Within DD-PBE0 on HSE06 geometries, a Zr_i center in Si (charge +1, spin 3/2, about Td symmetry, nucleus: Si with 4 Si at 2.34 to 2.47 Å and 1 Zr at 2.81 Å, 2.81 Å from the atom with the most spin, mean of 6 alike) (remark: the isotropic part lacks core polarization) is found to have a ²⁹Si isotropic hf coupling (A_xx + A_yy + A_zz)/3 of 0.24 MHz and a ²⁹Si anisotropic HFCC A_aniso (A∥ = A_iso + 2A_aniso) of -3.92 MHz.
Within PBEsol on HSE06 geometries, N on O's site next to N on O's site in α-quartz SiO2 (P3221) (charge +1, spin 1/2, about C1 symmetry, nucleus: Si with 3 O at 1.59 to 1.62 Å and 1 N at 1.85 Å, 2.79 Å from the atom with the most spin) (remark: the isotropic part lacks core polarization) is found to have a ²⁹Si isotropic hf coupling (A_xx + A_yy + A_zz)/3 of 14.2 MHz and a ²⁹Si anisotropic HFCC A_aniso (A∥ = A_iso + 2A_aniso) of 0.46 MHz.
The Va_N–P_Si pair in β-Si3N4 (P63/m) (charge +1, spin 1/2, on the N site with 3 Si at a mean 1.74 Å, about C1 symmetry, nucleus: Si with 3 N at 1.73 to 1.75 Å, 2.96 Å from the atom with the most spin) was studied in HSE06 hybrid DFT (remark: this charge is never the stable one; the isotropic part lacks core polarization), where its ²⁹Si isotropic hf coupling (A_xx + A_yy + A_zz)/3 equals -240 MHz and its ²⁹Si anisotropic HFCC A_aniso (A∥ = A_iso + 2A_aniso) equals -19.6 MHz.
A Zn_Si center in 4H-SiC (P63mc) (4H polytype, charge +1, spin 3/2, on the hexagonal site of Si, about C3v symmetry, nucleus: Si with 4 C at 1.87 to 1.88 Å, 1.87 Å from the atom with the most spin, mean of 3 alike) was studied in r2SCAN on HSE06 geometries (remark: the isotropic part lacks core polarization), where its ²⁹Si isotropic hf coupling (A_xx + A_yy + A_zz)/3 equals 6.36 MHz and its ²⁹Si anisotropic HFCC A_aniso (A∥ = A_iso + 2A_aniso) equals -0.40 MHz.
Within DD-PBE0 on HSE06 geometries, a Fe_Si center in sinoite (Si2N2O) (charge -2, spin 2, about C1 symmetry, nucleus: Si with 1 O at 1.65 Å and 3 N at 1.65 to 1.75 Å, 3.06 Å from the atom with the most spin) (remark: the isotropic part lacks core polarization) is found to have a ²⁹Si isotropic hf coupling (A_xx + A_yy + A_zz)/3 of -2.08 MHz and a ²⁹Si anisotropic HFCC A_aniso (A∥ = A_iso + 2A_aniso) of -0.54 MHz.
Within r2SCAN on HSE06 geometries, B on Si's site next to a vacancy of Si in zinc-blende SiGe (F-43m) (an ordered alloy, charge -1, spin 1, about Cs symmetry, nucleus: Si with 4 Ge at 2.40 to 2.42 Å, 4.44 Å from the atom with the most spin, mean of 2 alike) (remark: the isotropic part lacks core polarization) is found to have a ²⁹Si isotropic hf coupling (A_xx + A_yy + A_zz)/3 of -15.0 MHz and a ²⁹Si anisotropic HFCC A_aniso (A∥ = A_iso + 2A_aniso) of -2.96 MHz.